| compound | symmetry | system | functional | result |
|---|---|---|---|---|
| C6H6CuN5 | Pmmn, #59 | (0 0 1) facet, outermost layer N, subsurface 2 C, 2 N (out of N2H2), 2 H (out of N2H2), Cu, C2H4 and 2 N, from the bulk band edges | r²SCAN+rVV10 | electron affinity 2.40 eV |
| WMo3Se4S4 | P3m1, #156 | (0001) facet, outermost layer Se, subsurface Mo, Se, Se, Mo, Se, S and W, from the bulk band edges | HSE06 | ionization potential 5.47 eV |